MoSi$_{2}$ (molybdenum disilicide) (No. 139), vacancy-mediated K diffusion, occupying the Si lattice site, associated with a missing Si atom by DFT (r2SCAN) (remark: this method missed its lab check; may not be converged with the cell's size) => activation energy of diffusion at a fixed vacancy concentration 0.34 eV
bare (110)-oriented molybdenum surface, C atom (bonded to N and 3 C; one of 2 alike) of intact adsorbed W(NtBu)2(NMe2)2, adsorbed at an areal density of 0.65/nm² by r2SCAN on r2SCAN+rVV10 geometries (remark: partly dissociated, with a bond stretched by over 18%; at best metastable, as a reacted form is lower) => Q$_{Bader}$ of C (ground state) 0.42 e, net Bader charge of the core-ionized carbon atom, core-hole charge included -0.66 e, screening electrons gained by the adsorbate with the core hole (Bader count, which overstates charge transfer) 0.64, max–min spread in initial-state C 1s chemical shifts among like atoms 0.10 eV
reaction Hf(N(CH3)2)(NH2)(Cp)* + H* → Hf(NH2)(Cp)* + HN(CH3)2* on Hf/N-terminated HfN(100) by r2SCAN+rVV10//rev-vdW-DF2 (remark: this method puts whole depositions too far uphill) => reaction energy with each species adsorbed separately 1.10 eV
Sb substituting for Si at the coincidence interface of tetragonal MoSi2(110) with Ta-terminated WC-type TaN(0001), one solute atom per 0.71 nm², matched at 4:9 surface cells, rotated by 0.1°, TaN strained by 2.8% and 2.5% by RPBE (remark: the same calculation in r2SCAN missed its lab check; an idealized interface, with no sites tried inside the TaN; the conductor would break within itself first) => Rice-Wang change in cleavage work per impurity atom (negative when embrittling), impurity left on the MoSi$_{2}$ side of the cleaved interface -2.23 eV
hydrogenated amorphous silicon carbonitride (SiCN:H) with 21% H (modelled as Si46N32C26H28), reaction Si-N + H2 → Si-H + H-N of one molecule with one Si-N bond, at one 1.87 Å bond picked for a low transition state, with the attacked Si bonded to 3 N and 1 C, and the leaving N to 3 Si at angles of 108° and 133° to the bond by r2SCAN on r2SCAN+rVV10 geometries (remark: barely checked against measurements; the glass is a bond-switching model; this glass's gap and easiest reactions may be those of defects; probably about 0.2 eV too low, to judge by coupled cluster on molecules) => reaction barrier measured from the free molecule and the empty glass 1.27 eV, activation energy relative to the molecule's lowest-energy state next to the bond 0.18 eV
VSi$_{2}$ (vanadium disilicide) (No. 180), O bound to the V vacancy, O adjacent to 3 Si, relative to the defect-free crystal and gas-phase O$_{2}$, pure V as reservoir for the removed V by RPBE on rescaled r2SCAN geometries (remark: not checked against measurements) => solution energy E$_{sol}$ excluding zero-point energy 1.83 eV, E$_{sol}$ incl. r2SCAN ZPE 1.86 eV
beta-silicon nitride, N-site C complexed with the H interstitial, on N bonded to 3 Si at 1.74 Å on average, magnetization 1 μB per cell at charge -1 and 0 μB per cell at charge -2, not the lowest-energy form at charge -2 by DD-r2SCAN (remark: one charge is never the lowest (negative U); the pair isn't bound at some charges; such barriers missed their lab check, and real ones can be far lower) => ΔE$_{b}$ for electron capture, q = -1 (classical, from potential energy curves along the configuration coordinate) 0.12 eV, electron capture barrier from Marcus theory (initial charge state -1) 0.12 eV
reconstructed bare monoclinic HfO$_{2}$(001) with O then replaced by S at 11.4 per nm², recoil ejection of HfS from the surface, HfS (bridging ligands included) kicked normal to and out of the surface, 2 Hf-O, 4 Hf-S and 2 S-Hf bonds to the surface, Hf lying 1.36 Å below the top atom, 1.06 nm² lateral cell, 0 K by PBEsol on r2SCAN geometries (remark: not checked against measurements) => unrelaxed removal energy of neutral HfS (all atoms fixed) 15.30 eV
the reaction Si3H8* → SiH3SiH2SiH2* + H* on Ru/Si-terminated CsCl-type RuSi(110) precovered with 7.2 Cl per nm², 0.97 nm² cell by optB88-vdW//rev-vdW-DF2 (remark: not checked against measurements; the surface itself rearranges; the layer rearranges into a higher form than its reference, and a lower one may exist; it may split as it lands) => reaction energy with each species adsorbed separately 1.00 eV
amorphous phase of In-Ga-Zn-O with 1:1:2 cation stoichiometry, O atom (bonded to 2 Ga and 1 Zn; 3.42 Å from the defect) at an O vacancy (charge 0; the missing O was bonded to 2 Ga and 1 Zn; nearest metals Ga at 1.5 Å, Ga at 1.7 Å, Zn at 2.0 Å, Zn at 3.5 Å and Ga at 3.6 Å) by DFT (r2SCAN) (remark: not checked against measurements; a learned potential made the glass; with the core hole its sign may differ) => initial-state oxygen 1s core-electron binding energy minus its mean value in the film without defects 0.65 eV, ΔE$_{B}$(O 1s, initial state) with respect to the same site in the defect-free cell 0.12 eV
SiHCH$_{2}$CHCH$_{2}$* → CH$_{2}$CHCH$_{2}$* + SiH* on Co/Si-terminated CoSi$_{2}$(110) by harmonic transition-state theory on RPBE//rev-vdW-DF2 (remark: the surface itself rearranges) => lg(k$_{fwd}$/s⁻¹) at 200 °C 4.3, lg(k$_{fwd}$/s⁻¹) at 300 °C 6.2, lg(k$_{fwd}$/s⁻¹) at 400 °C 7.5
bixbyite indium oxide, In-site Pb, C2 site of the In sublattice, net charge +1 by DFT (r2SCAN) => off-center displacement of Pb 0.01 Å